DFT results

With optB88-vdW//rev-vdW-DF2, we obtain for the reaction Ni(CH2CHCH2)(Cp)* → Ni(CH2CHCH2)* + (Cp)* on Ni-terminated δ-Ni2Si(100) (axes b < a < c) precovered with 5.7 CH3 per nm² (1.05 nm² cell) (remark: the same calculation in rev-vdW-DF2 missed its lab check on clean surfaces' barriers; the layer rearranges into a higher form than its reference, and a lower one may exist; no saddle, and the path may rise further) a maximum energy along the proposed reaction path, relative to the adsorbed reactant of 0.69 eV.